Crystal  Functional  Result
chemisorbed O on 1 ML of Tc on Au-covered Pd(111) strained by +4%  r2SCAN (VASP)  adsorption energy of oxygen at a coverage of 1/4 ML -4.25 eV; oxygen adsorption energy for the coverage step from 1/4 to 1/2 ML -4.26 eV; differential O adsorption energy from 1/2 to 1 ML -3.49 eV
amorphous Ti<sub>0.50</sub>(Si,Ge)0.50 contact to Si<sub>0.5</sub>Ge<sub>0.5</sub> with Ge replaced by P at film site 3 (neighbouring atoms 4 Ti, 2 Ge and 1 Si, sample 4)  a tunnelling model on r2SCAN (our DFT code, unrelaxed)  log₁₀ of the contact resistance-area product in Ω·cm² -9.06
titanium (0001) surface with adsorbed O from an O<sub>2</sub> exposure of 10 × 10⁻⁶ Torr·s at 450 K  kinetic Monte Carlo on the mean of r2SCAN and BEEF-vdW  O adatom coverage 0.49 ML
Rh Σ11(113) grain boundary with H at interstitial sites 1 and 2  LDA (CP2K, unrelaxed, minimal basis)  specific GB resistivity γ 0.2043 fΩ m²